barium calcium uranium oxide (Ba2CaUO6) in C2/m, monoclinic; r²SCAN shifted to the HSE06 gap; refractive index along the b axis at 589 nm: 1.98; refractive index at 589 nm for light polarized almost perpendicular to the bc plane: 1.98; n(589 nm) at 8° from c: 2.00
KGeBrF2 in P2_1/m, monoclinic; r²SCAN+rVV10 shifted to the HSE06 gap; index of refraction at 589 nm almost perpendicular to the ab-plane: 1.63; refractive index along the b axis at 589 nm: 1.70; n(589 nm) at 4° from the a axis: 2.05
C5H11NO in Fdd2, orthorhombic; r²SCAN+rVV10 shifted to the HSE06 gap; index of refraction for a-polarized light (589 nm): 1.59; refractive index along the b axis at 589 nm: 1.60; refractive index along the c axis at 589 nm: 1.59
sodium bismuth scandium selenide (Na3Bi2ScSe6) in C2/m, monoclinic; r²SCAN shifted to the HSE06 gap with spin–orbit coupling; refractive index along c* at a wavelength of 589 nm: 3.44; index of refraction for a-polarized light (589 nm): 4.90; refractive index along the b axis at 589 nm: 5.02
RbCo(SeO4)2 in P-1, triclinic; r²SCAN+U shifted to the HSE06 gap; n(589 nm) at 32° from c: 1.86; principal refractive index at 589 nm (42° from b): 1.88; n(589 nm) at 22° from the a axis: 1.95
argyrodite-type Ag8TiS6; r²SCAN shifted to the HSE06 gap; index of refraction for a-polarized light (589 nm): 3.33; refractive index along the b axis at 589 nm: 3.45; refractive index along the c axis at 589 nm: 3.33
magnesium arsenide (Mg3As2) in R-3c, rhombohedral; r²SCAN shifted to the HSE06 gap; ordinary refractive index at 589 nm: 3.32; refractive index along the c axis at 589 nm: 3.37
sodium zinc ruthenium oxide (Na3Zn2RuO6) in C2/m, monoclinic; r²SCAN shifted to the HSE06 gap; refractive index along c* at a wavelength of 589 nm: 2.13; principal refractive index at 589 nm (20° from b): 2.55; n(589 nm) at 20° from the a axis: 2.65